compound  case  method  remark  result
β-Si₃N₄(0001) slab with 6.0 NH₂ and 6.0 NH surface sites per nm²  reaction N-SiH3* + N → N-SiH2* + NH (hydrogen abstraction by a radical; following N-H* + SiH3(NiPr2) → N-SiH3* + HNiPr2; the grafted Si is bonded to one NH of the surface), computational cell spanning 1.50 nm^2  transition-state theory on r²SCAN+rVV10  not checked against measurements  log10 of the gas-surface reaction rate per available site (s⁻¹) at a reactant partial pressure of 1 Torr and 100 °C 2.7; log10 of the gas-surface reaction rate per available site (s⁻¹) at a reactant partial pressure of 1 Torr and 200 °C 3.2; log10 of the gas-surface reaction rate per available site (s⁻¹) at a reactant partial pressure of 1 Torr and 300 °C 3.5; log10 of the gas-surface reaction rate per available site (s⁻¹) at a reactant partial pressure of 1 Torr and 400 °C 3.7; base-10 logarithm of the forward reaction rate constant (s⁻¹) from the adsorbed complex at 100 °C 8.9
Si(001)-(2×1)-H surface with SB steps (unrebonded)  reaction SiH4(g) + H* → SiH3* + H2(g) (exchange with a surface group; the molecule's Si atom gives one of its own H atoms to the leaving group, and takes the surface's) at a surface Si atom at a step's edge, 4.73 nm² simulation cell  transition-state theory on r²SCAN+rVV10  not checked against measurements; a lower path may exist  log10 of the rate in s⁻¹ per unoccupied site for gas-phase reactant at 1 Torr crossing the barrier at 400 °C -10.6; log10 of the rate in s⁻¹ per unoccupied site for gas-phase reactant at 1 Torr crossing the barrier at 600 °C -6.8; log10 of the rate in s⁻¹ per unoccupied site for gas-phase reactant at 1 Torr crossing the barrier at 800 °C -4.4; log10 of the rate in s⁻¹ per unoccupied site for gas-phase reactant at 1 Torr crossing the barrier at 1000 °C -2.7